Calculated properties

Crystal, Symmetry, Case, Method, Result
YNbGe, I4/mmm, -, PBEsol+DMFT, largest paramagnetic-state d-shell local moment at long times 0.130 μ_B; max. instantaneous d moment 1.734 μ_B; effective mass enhancement 1.044
ordered TaTe1.75S0.25, "Pm, monoclinic", under biaxial strain of +1.5% in the (001) plane, r2SCAN+D3(BJ), longest center-to-vertex distance in the Ta coordination polyhedron 2.829 angstrom; strain perpendicular to the (001) plane -0.888 %
ZrNiGe, "P4/nmm, tetragonal", -, MACE-MPA-0 (machine-learned potential), volume 16.1 Å³ per atom
YPd, "Cmcm, orthorhombic", -, AM05, mean density of states in a window of roughly ±0.2 eV centred on E_F 0.664 states/eV per atom; mean magnitude of the group velocity on the Fermi surface 4.806 10⁵ m/s
ordered Hg0.6Zn0.4S, "I-4m2, tetragonal", -0.5% uniaxial deformation along [001], r2SCAN, volume 23.3 Å³ per atom
Hf4AlC2Te, "P-6m2, hexagonal", -, rMS-RPBEl, formation energy from the elements -0.79 eV/atom
Y6Co4AgAu, "I4/mmm, tetragonal", -, PBEsol, lowest zone-center optical phonon frequency (negative if imaginary) 54.31 cm⁻¹
Rb5LiSbAs, R3m, on the lattice of K5LiSbAs, r2SCAN, effective mass of electrons 0.20 m0